Computed values

r2SCAN+rVV10 gives CsScI3 (P63/mmc) a ΔHf of -1.54 eV/atom. r2SCAN gives Lu₃Ru₉Si₂B₄ (P6/mmm) a ΔHf of -0.56 eV/atom.